Compound, Symmetry, Case, Functional, Remark, Result
V5W2Cr, I4/mmm, "Cu substituting for Cr, 1 in 4", r²SCAN, -, lattice constant a 4.270 Å; lattice constant c 11.97 Å; mean distance from the doped site to its 8 nearest neighbours 2.625 Å; change in volume per atom 0.261 %
W₃MoSe₃Te₅, "Cm, #8", "neutral point defect V_Te (site 2 of 5), relative to the pure elements, supercell of 24 atoms", r²SCAN+rVV10, -, formation energy 2.80 eV
Y₃SnC, "R3̄m, #166", "point defect O_C, 1 out of 7", HSE06, -, density of states within about 0.4 eV of the Fermi level 0.430 states/eV per atom
BaRh₄SO₇, "Cm, #8", near pair, r²SCAN, "doubtful: the cells may differ in a second way, such as a distortion that only some of them made, so their differences needn't come from the stated change", interaction energy of the pair (negative for attraction) 0.012 eV